[RPBE ΔSCF on r²SCAN+rVV10 geometries] bare RuAl(110), surface Ru atom (bonded to 6 Al and 4 Ru, and to C of the adsorbate; 0.2 Å above the adsorbate-free surface's top heavy atom) beside reacted CF3 (split into CF (on Ru) and 2 × F (on Al and Ru)), coverage 1.00 per nm² (remark: its lab check passed, but had no case like this; other products may be lower): XPS chemical shift of Ru 3d5/2 from the substrate component = 1.17 eV